Formula, Case, Functional, Remark, Ground-state IAO charge of Al [e]
Al2O3/Ge(001) interface, Al atom (bonded to 5 O at 1.76 to 2.08 Å; 3.6 Å from the defect's centre; 4.5 Å into the amorphous Al2O3 from the interface) at an O vacancy (charge +2; 3.5 Å into the amorphous Al2O3 from the interface) in a stack, HSE06, one small model of the interface; includes a wider rearrangement of the stack, 1.34
"Al2O3-covered, arsenic-terminated In0.5Ga0.5As(001)", Al atom (bonded to 1 F at 1.78 Å and 4 O at 1.79 to 2.04 Å; bonded to the added F; 2.8 Å into the amorphous Al2O3 from the interface) at a regular As-As bond with added F (charge -1; 0.2 Å into the In0.5Ga0.5As from the interface) in a stack, HSE06, one small model of the interface; the alloy is an ordered stand-in; the passivant doesn't stay bonded at the defect, 1.38
Al2O3 on 4H-SiC(0001), "Al atom (bonded to 1 O at 1.82 Å, 1 C at 2.04 Å and 2 Al at 2.49 to 2.52 Å; 1.2 Å from the defect's centre; 1.2 Å into the amorphous Al2O3 from the interface at the C face (000-1) of 4H-SiC) at an O vacancy (charge -2; 1.8 Å into the amorphous Al2O3 from the interface at the C face (000-1) of 4H-SiC) in a stack", HSE06, one small model of the interface, 0.28